Simulation summary

LiBa<sub>2</sub>AgH<sub>6</sub> (P4/mmm) by r2SCAN => atomic volume 13 Å3/atom
La<sub>2</sub>MgSi<sub>2</sub>Te<sub>2</sub> (P-3m1) by r2SCAN => r2SCAN resistivity of a square wire of width 8 nm at 300 K 42.2 μΩ·cm
Li<sub>2</sub>PtGa<sub>2</sub> (R-3m) by r2SCAN => heat of formation -0.7 eV/atom
NaMgIn2 (P4/nmm) by r2SCAN => heat of formation -0.2 eV/atom
cesium monoxide (Cs<sub>2</sub>O) (P-3m1) by DD-r2SCANH with spin-orbit coupling => bandgap difference (lowest direct − fundamental, DD-r2SCANH) 0.63 eV
beta-lead(II) tellurite by HSE06 with spin-orbit coupling => HSE06 band gap including spin-orbit coupling 3.39 eV, HSE06 spin splitting at the valence band maximum 38 meV, Rashba spin-orbit coupling parameter at the top of the valence band in HSE06 0.50 eV Å, single-axis spin fraction at the valence band edge in HSE06 100 %, HSE06-calculated overall uniaxial share of spin polarisation at the valence band edge 100 %, CBM spin splitting (HSE06) 130 meV
MgGa2SiN4 (I-42m) by r2SCAN => r2SCAN electronic dielectric constant 4.78
NaTaSi<sub>2</sub>O<sub>7</sub>·3H<sub>2</sub>O (P1) by r2SCAN => atomic volume 10 Å3/atom